r²SCAN predicts that YScAgAu (No. 216) has a stiffness coefficient c11 of 127 GPa, a stiffness coefficient c12 of 74.0 GPa and a stiffness coefficient c44 of 24.5 GPa.

r²SCAN predicts that NbPdGa2 (P4/mmm) has an electron occupation of the 4p subshell per gallium atom of 2.1 and a DOS-weighted average of E − EF over occupied Ga 4p states of -3.97 eV.

HSE06 predicts that VCoSi (No. 216) has a theoretical band-gap energy of 1.52 eV.

r²SCAN gives ThHf2N4 (No. 63) a ΔEf of -1.90 eV atom⁻¹.

r2SCAN+rVV10 predicts that Cs3K2NaI6 (C2/m) has an average QTAIM atomic volume of Cs of 41.5 Å³, an average QTAIM atomic volume of K of 23.1 Å³, an average QTAIM atomic volume of Na of 11.3 Å³ and an average QTAIM atomic volume of I of 62.4 Å³.

r²SCAN predicts that Cr4O2SeS (No. 6) has a conduction-band density-of-states effective mass of 4.5 m₀, a CB effective density of states at room temperature of 2.4e+20 per cm³, an energy difference from the first conduction band to the next with the same spin of 0.12 eV, a mh of 2.3 m₀, a valence band DOS mass of 3.2 m₀ and an effective DOS Nv (T = 300 K) of 1.4e+20 per cm³.

r2SCAN+rVV10 gives RbLiAg2Br4 (I222) an energy offset between the first and second valence bands of 1.41 eV.

r²SCAN gives ZnRu2O6 (No. 150) a ΔEf of -1.15 eV atom⁻¹.